DFT results

1. bare β-Si3N4(10-10), Zr atom (in Cl2Zr; bonded to 2 Cl, and to 3 N of the surface) of reacted ZrCl4 (split into Cl2Zr (on N and Si) and 2 × Cl (on Si)), coverage 0.76 per nm²: r2SCAN ΔSCF on r2SCAN+rVV10 geometries (remark: not checked against measurements; other products may be lower; less sure for a transition metal in a compound) initial-state contribution to the zirconium 3d5/2 chemical shift from zirconium with 4 bonded chlorine neighbours in ZrCl4 vapour 0.24 eV